With r²SCAN+D4, we obtain for Sb2SSe2 (C2/m) a median energy of the optical transitions of 2.498 eV.
With hybrid DFT (HSE06), we obtain for an Ag dopant on a Mg site (Ag_Mg) in MgZn2Se2Te (Imm2) (on 1 of 5 sublattice sites) a calculated widest gap near the Fermi level of 1.160 eV, a calculated gap between filled and empty levels of 0.575 eV, a net spin moment of the cell of 1 μB and a largest spin moment on one atom of 0.225 μB.
With DFT (PBEsol), we obtain for LiSnBr3 (11-20) (R3c) (slab thickness = 7.2 Å) an ionization potential of 6.20 eV.
With r²SCAN+rVV10, we obtain for tolovkite (IrSbS) a formation energy of -0.64 eV/atom.
With DFT (PBEsol), we obtain for ZnSiO3 (R3m) a shear modulus (Hill average) of 67.49 GPa, a Young's modulus (Hill average) of 182.6 GPa, an elastic constant C11 of 268.1 GPa and an elastic constant C12 of 197.0 GPa.
With r²SCAN+rVV10, we obtain for Mn substituting for Si in wadsleyite (Mg2SiO4) (Imma) (1 in 8) (remark: doubtful: the cell isn't fully relaxed) a calculated widest gap near the Fermi level of 1.319 eV and a calculated gap between filled and empty levels of 1.135 eV. Experimentally, undoped Mg2SiO4 (forsterite, Pnma) has an optical gap of 7.5 eV (single crystal, onset of absorption, possibly excitonic, band gap may be higher, optical transmission).
With r²SCAN+D3(BJ), we obtain for a neutral Hf-on-Te antisite (site 4 of 4) in Hf3TiSe4Te4 (P3m1) (36-atom cell) a density of states within about 0.4 eV of the Fermi level of 0.450 states/eV per atom.
With PBEsol+DMFT, we obtain for Fe3In (P6_3/mmc) a largest lasting moment of a d shell in the paramagnet of 1.981 μB and a largest instantaneous moment of a d shell of 2.443 μB.
Calculations on a thin film exposing the (100) face of CaCo4As2 (slab thickness of about 14 Å, indexed in the ordered cell, As atoms nearest the surface replaced with Sb) with DFT (PBEsol) yield a work function of 4.51 eV.
With DFT (LDA), we obtain for CoAl3 (P4_2/mnm) a density of states within about 0.4 eV of the Fermi level of 0.314 states/eV per atom.
With hybrid DFT (HSE06), we obtain for Ni4AgAl5 (110) (P4/mmm) (slab thickness = 8.1 Å) (remark: doubtful: it includes the strain energy of another functional's geometry) a surface energy of 1.56 J/m2.
Calculations on a Hf dopant on a Ti site (Hf_Ti) in Ti2Ni3Si4 (P2_1/c) (on 1 of 8 sublattice sites) with DFT (r2SCAN) yield a substitution energy of -0.16 eV.
Calculations on an Ag dopant on an In site (Ag_In) in Ta3In (Pm-3n) (on 1 of 8 sublattice sites) with r²SCAN+SOC yield a density of states within about 0.4 eV of the Fermi level of 1.147 states/eV per atom.
Calculations on neutral interstitial H (H_i) in UV2O6 (P-31m) (vs. pure elements, 27 atoms/cell) with DFT (r2SCAN) (remark: doubtful: it includes the strain energy of another functional's geometry) yield a formation energy of -1.14 eV.
Calculations on the (010) surface of NaO2Cl (C2/c) (12.9 Å film) with hybrid DFT (HSE06) yield a calculated smallest direct gap of 4.319 eV.
With HISS, we obtain for a Zn dopant on a Ge site (Zn_Ge) in Hf2Ti2GeSi7 (C2) (on 1 of 4 sublattice sites) a density of states within about 0.4 eV of the Fermi level of 0.280 states/eV per atom.
With hybrid DFT (HSE06), we obtain for ordered GaP0.75As0.25 (Cc) a calculated widest gap near the Fermi level of 1.970 eV and a calculated gap between filled and empty levels of 1.970 eV. Experimentally, GaP0.75As0.25 (alloy, F-43m) has a band gap of 2.12 eV (300 K, indirect, single-crystal epitaxial film, optical measurement).
With hybrid DFT (HSE06), we obtain for a thin film exposing the (001) face of Hf2Ta3 (parent-cubic {433} orientation, thickness of about 9 Å, with replacement of the outermost hafnium by scandium) a calculated band gap of 0.00 eV.
Calculations on Sn3Ge4Si5 (Pm) with DFT (LDA) yield a density of states within about 0.4 eV of the Fermi level of 0.060 states/eV per atom.
With DFT (PBEsol), we obtain for a neutral K vacancy defect (Vac_K) in KTlTe5 (Cm) (28-site supercell) a mean outward shift of the defect site's first shell of neighbours of -0.057 Å and a largest shift of a host atom of 0.144 Å.
Calculations on CsRb3Se12 (P1) with hybrid DFT (HSE06) yield a density of 3.857 g/cm³, a mean distance to the nearest neighbour of 2.647 Å, a lattice constant a of 4.913 Å, a lattice constant b of 10.22 Å, a lattice constant c of 11.60 Å and a mean distance from Cs to its 11 nearest neighbours of 3.880 Å.
With PET-MAD-S 1.6+D3(BJ) (machine-learned potential), we obtain for Cs2LiSb (Cmcm) a volume of 42.2 Å³/atom.
With DFT (r2SCAN), we obtain for an I dopant on a Te site (I_Te) (site 1 of 2) in Sc6As2Te3Se (P-1) (on 1 of 9 sublattice sites) a substitution energy of 0.89 eV.
Calculations on a neutral O vacancy defect (Vac_O) (site 1 of 8) in ordered Cd0.125Zn0.875O (P3m1) (vs. pure elements, 48 atoms/cell) with hybrid DFT (HSE06) (remark: doubtful: it includes the strain energy of another functional's geometry) yield a formation energy of 4.04 eV.
Calculations on PuCu2Si2 (100) (I4/mmm) (slab thickness = 3.9 Å) with DFT (LDA) (remark: not the ground state; doubtful: it includes the strain energy of another functional's geometry) yield a surface energy of 1.89 J/m2.
With DFT (LDA), we obtain for a neutral Sr vacancy defect (Vac_Sr) (site 2 of 2) in SrCu (Pnma) (32-site supercell) a density of states within about 0.4 eV of the Fermi level of 0.543 states/eV per atom.
With DFT (r2SCAN), we obtain for an O dopant on a S site (O_S) in stannite-type copper zinc germanium sulfide (on 1 of 16 sublattice sites) a lattice constant a of 5.240 Å, a lattice constant c of 10.53 Å, a mean distance from the doped site to its 4 nearest neighbours of 2.100 Å and a change in volume per atom of -2.437 %.
With DFT (r2SCAN), we obtain for Ag2CuIn4 (001) (C2/m) (slab thickness = 10.8 Å) a work function of 4.01 eV.
With BEEF-vdW, we obtain for a neutral Pd vacancy defect (Vac_Pd) (site 1 of 4) in TaPd9Zn2 (P4/mmm) (vs. pure elements, 48 atoms/cell) (remark: doubtful: it includes the strain energy of another functional's geometry) a formation energy of 1.49 eV.
Calculations on Ca substituting for Ga in Ga2S2Te (I41md) (25% Ca) with B3LYP yield a calculated gap between filled and empty levels of 1.375 eV, a net spin moment of the cell of 1 μB and a largest spin moment on one atom of 0.375 μB.
Calculations on a thin film exposing the (101) face of Nb2Pt (around 12 angstroms thick, outermost niobium swapped out for hafnium) with hybrid DFT (HSE06) yield a calculated band gap of 0.00 eV.
Calculations on Sc2Pd2Pb (P4/mbm) with MS0 yield a volume of 19.4 Å³/atom.